DFT results

According to rev-vdW-DF2, a single Ir dopant replacing a host atom 4.6 Å under the W(100) surface (remark: this method missed its lab check on pure metals) has an Ir-for-W substitution energy vs. solid iridium and tungsten of 0.47 eV.

According to RPBE on rescaled rev-vdW-DF2 geometries, a single Ag dopant replacing a host atom 4.4 Å under the Ru(10-11) surface (remark: the same calculation in rev-vdW-DF2 missed its lab check on pure metals) has an Ag-for-Ru substitution energy vs. solid silver and ruthenium of 1.83 eV.

At the rev-vdW-DF2 level, substitutional Nb at the Ni site 4.2 Å below the Al/Ni-terminated NiAl(110) surface (remark: this method missed its lab check on pure metals) shows an E_f(Nb_Ni) vs. solid Nb and FM bulk Ni of 2.29 eV.